First-principles data

| Compound | Space group | Theory | Crystallographic density D_x [g cm⁻³] |
|---|---|---|---|
| K8MgSc6GeS16 | P2/m, #10 | DFT-HSE06 | 2.72 |